| compound | theory | remark | d(Al_ads–Co_surf), shortest [Å] | shortest Al_ads–Al_surf distance [Å] | d(C_ads–Co_surf), shortest [Å] | d(C_ads–Al_surf), shortest [Å] | maximum Al-C bond length within the adsorbate [Å] | maximum C–C bond distance in the adsorbate [Å] |
|---|---|---|---|---|---|---|---|---|
| Al(C2H5)(EtCp) adsorbed on Al/Co-terminated CoAl(110) | rev-vdW-DF2 | the program warned about an electronic state | 2.43 | 2.54 | 2.07 | 2.22 | 2.25 | 1.54 |